Calculated properties

Task: estimate the G0W0@ωB97X-D3(BJ)//ωB97X-D3(BJ) result for gaseous Ge(SiMe3)Cl3 (name: trichloro(trimethylsilyl)germane) (remark: not checked against measurements).
Answer: electron binding energy of occupied level 12, numbered downward from the highest with degenerate levels taken together 22.7 eV, electron binding energy of occupied level 13, numbered downward from the highest with degenerate levels taken together 23.7 eV, electron binding energy of occupied level 14, numbered downward from the highest with degenerate levels taken together 24.5 eV and electron binding energy of occupied level 15, numbered downward from the highest with degenerate levels taken together 25.7 eV